Computed values

[DFT (PBEsol)] AlTa4C3 MAX phase: electronic DOS in a window of about ±0.4 eV centered on the Fermi energy = 0.303 states/eV per atom
[EAM (force field)] monoclinic Cu7Ni in C2/m, no. 12, under biaxial strain of +1.2% in the (001) plane: V/N = 12.0 Å3/atom
[DFT (PBEsol)] orthorhombic In3Ag5Sb4 in Pmm2, no. 25: longest Sb–neighbour distance in the first coordination sphere = 3.240 angstrom
[DFT (PBEsol)] hexagonal HfC in P63/mmc, no. 194, 10 GPa: V/N = 12.5 Å3/atom